Calculated properties

SiC (P63mc), P on C's site at the C core of the basal 30° Shockley partial, 4H polytype, Burgers vector 1/3⟨1-100⟩, line along ⟨11-20⟩, glide plane (0001), core structure: glide set, with its core atoms paired along the line, one defect per 12.3 Å of line by HSE06 on r²SCAN geometries (remark: not checked against measurements) → stable q (core site, EF − EV = Eg/2) 1 e, lowest-formation-energy charge state in the bulk crystal, EF at midgap 1 e, ε(+1/-1) − E_VBM,bulk at the core 2.15 eV